{"formula": "HfSnS3Se", "sg": "P3m1", "case": "Sb-on-S substitution (site 4 of 6), 1/18 substitution", "xc": "DFT (LDA)", "remark": "doubtful: the moment doesn't fit the electron count, so bands are partly filled on this k-mesh", "net μ_spin per cell [μ_B]": 0.729, "highest spin moment of any atom [μ_B]": 0.255}
{"formula": "MgZn3Sn2O8", "sg": "Imm2", "case": "neutral Zn monovacancy (6-fold site), calculated in a cell of 28 atoms", "xc": "SOGGA11", "remark": "doubtful: the moment doesn't fit the electron count, so bands are partly filled on this k-mesh", "net μ_spin per cell [μ_B]": 1.5, "highest spin moment of any atom [μ_B]": 0.262}